DFT results

optB88-vdW//r²SCAN+rVV10 run on clean molybdenum (110) surface, reaction MoCp2H2 → C10H11Mo* + H* (by C-H scission; MoCp2H2 = bis(cyclopentadienyl)dihydridomolybdenum) at a full inhibitor layer of acetylacetone (enol) (bound by Hacac → C5H7O2* + ½ H2; 3.3 per nm²), less one molecule per cell,, slab cell with a surface area of 1.54 nm² (remark: not checked against measurements; the top may be a constrained point on the way into the layer) finished: transition-state level, with the zero of energy at the separated reactants = 1.32 eV, surface reaction barrier starting from the adsorbed state = 2.25 eV, ΔETS = ETS(with inhibitor) − ETS(without inhibitor), best site on each surface = 3.88 eV
rev-vdW-DF2//r²SCAN+rVV10 run on bare Ru(0001), reaction CoCp(CO)2 → C7H4CoO2* + H* (by C-H scission; CoCp(CO)2 = dicarbonyl(cyclopentadienyl)cobalt) at a full inhibitor layer of butanethiol (bound by BuSH → C4H9S* + ½ H2; 5.7 per nm²), 1.57 nm² cell (remark: not checked against measurements; a higher saddle may lie on the way; an unconfirmed saddle; the inhibitors move aside, over an unknown barrier) finished: transition-state level, with the zero of energy at the separated reactants = 2.86 eV, surface reaction barrier starting from the adsorbed state = 3.19 eV, ΔETS = ETS(with inhibitor) − ETS(without inhibitor), best site on each surface = 5.58 eV
r²SCAN+rVV10 run on amorphous SiO2 with 4.1 OH per nm², reaction [C2F3O2]* + MoCl5 → Cl* + [C2F3O2]MoCl4 at a full inhibitor layer of CF3COOH (bound by CF3COOH + OH* → C2O2F3* + H2O; 3.4 per nm²), 1.45 nm² cell (remark: not checked against measurements; one patch of a glass that a learned potential made; the slab has a lower form) finished: transition-state level, with the zero of energy at the separated reactants = 1.18 eV, surface reaction barrier starting from the adsorbed state = 1.86 eV, energy of the adsorbed products relative to the separated reactants = -0.01 eV, ΔE_rxn (separated reactants → separated products) = 0.27 eV
HSE06-D3(BJ)//r²SCAN+rVV10 run on a-Si3N4 surface bearing 4.3 NH2 groups and 4.3 NH groups per nm², reaction N-H* + Ru(EtCp)2 → N-Ru(EtCp)* + EtCpH (Ru(EtCp)2 = bis(ethylcyclopentadienyl)ruthenium) at a full inhibitor layer of hexafluoroacetylacetone (enol) (bound by Hhfac + NH2* → C5HO2F6* + NH3; 1.7 per nm²), less one molecule per cell,, slab cell with a surface area of 1.16 nm² (remark: not checked against measurements; its edge-sharing tetrahedra may be unusually reactive; one patch of a glass that a learned potential made; the slab has a lower form) finished: transition-state level, with the zero of energy at the separated reactants = 1.56 eV, surface reaction barrier starting from the adsorbed state = 2.84 eV, ΔETS = ETS(with inhibitor) − ETS(without inhibitor), best site on each surface = -0.11 eV, energy of the adsorbed products relative to the separated reactants = 0.68 eV, ΔE_rxn (separated reactants → separated products) = 1.76 eV
r²SCAN+rVV10 run on bare W(110), reaction Hf(OtBu)4 → Hf(OtBu)3* + OtBu* (Hf(OtBu)4 = tetrakis(tert-butoxo)hafnium) at a full inhibitor layer of ethanol (bound by EtOH → C2H5O* + ½ H2; 6.7 per nm²), 1.48 nm² cell (remark: not checked against measurements; from a constrained structure, not a true saddle) finished: transition-state level, with the zero of energy at the separated reactants = 6.23 eV, surface reaction barrier starting from the adsorbed state = 7.01 eV, ΔETS = ETS(with inhibitor) − ETS(without inhibitor), best site on each surface = 9.13 eV
rev-vdW-DF2//r²SCAN+rVV10 run on amorphous Al2O3 film surface with an areal OH density of 7.2/nm², reaction [C5H7O2]* + Mo(NtBu)2(NMe2)2 → NMe2* + [C5H7O2]Mo(NtBu)2(NMe2)* (Mo(NtBu)2(NMe2)2 = bis(tert-butylimido)bis(dimethylamido)molybdenum) at a full inhibitor layer of acetylacetone (enol) (bound by Hacac + OH* → C5H7O2* + H2O; 3.6 per nm²), less one molecule per cell,, slab cell with a surface area of 1.11 nm² (remark: not checked against measurements; a lower path may exist; one patch of a glass that a learned potential made; the slab has a lower form) finished: transition-state level, with the zero of energy at the separated reactants = 1.84 eV
r²SCAN+rVV10 run on clean copper (111) surface, reaction [C5H7O2]* + HfCpCl3 → Cl* + [C5H7O2]Hf(C5H5)Cl2* (HfCpCl3 = trichloro(cyclopentadienyl)hafnium) at a full inhibitor layer of acetylacetone (enol) (bound by Hacac → C5H7O2* + ½ H2; 2.7 per nm²), slab cell with a surface area of 1.48 nm² (remark: not checked against measurements; from a constrained structure, not a true saddle; the top may be a constrained point on the way into the layer) finished: transition-state level, with the zero of energy at the separated reactants = -0.10 eV
optB88-vdW//r²SCAN+rVV10 run on amorphous HfO2 film surface with an areal OH density of 6.7/nm², reaction O-H* + HfCp2Cl2 → O-Hf(C5H5)2Cl* + HCl (HfCp2Cl2 = dichlorobis(cyclopentadienyl)hafnium) at a full inhibitor layer of aniline (bound by aniline + OH* → C6H6N* + H2O; 4.2 per nm²), slab cell with a surface area of 1.19 nm² (remark: not checked against measurements; from a constrained structure, not a true saddle; one patch of a glass that a learned potential made) finished: transition-state level, with the zero of energy at the separated reactants = 3.75 eV, surface reaction barrier starting from the adsorbed state = 4.65 eV, ΔETS = ETS(with inhibitor) − ETS(without inhibitor), best site on each surface = 4.43 eV
r²SCAN+rVV10 run on bare TiN(100), reaction WF6 → WF6* (between the inhibitors) at a full inhibitor layer of aniline (bound by aniline → C6H6N* + ½ H2; 4.5 per nm²), less one molecule per cell,, 1.78 nm² cell (remark: not checked against measurements; the top may be a constrained point on the way into the layer) finished: transition-state level, with the zero of energy at the separated reactants = -0.53 eV
r²SCAN on r²SCAN+rVV10 geometries run on Si2N2O glass, reaction Si-O + NH3 → Si-NH2 + H-O of one molecule with one Si-O bond, scission of a representative 1.64 Å bond, with 1 O and 3 N around the attacked silicon and 2 Si subtending 114° at the leaving oxygen (remark: barely checked against measurements; a learned potential made the glass; probably about 0.2 eV too low, to judge by coupled cluster on molecules; the attacked bond doesn't fully break) finished: reaction barrier measured from the free molecule and the empty glass = 3.17 eV
optB88-vdW//r²SCAN+rVV10 run on amorphous InGaZnO4 film surface with an areal OH density of 6.9/nm², reaction O-[C3H9Si]* + Ru(EtCp)2 → O-Ru(EtCp)* + [C3H9Si]EtCp (Ru(EtCp)2 = bis(ethylcyclopentadienyl)ruthenium) at a full inhibitor layer of (dimethylamino)trimethylsilane (bound by SiMe3(NMe2) + H* → SiC3H9* + C2H7N; 3.4 per nm²), less one molecule per cell,, slab cell with a surface area of 1.16 nm² (remark: not checked against measurements; from a constrained structure, not a true saddle; one patch of a glass that a learned potential made; the slab has a lower form) finished: transition-state level, with the zero of energy at the separated reactants = 4.75 eV, surface reaction barrier starting from the adsorbed state = 5.76 eV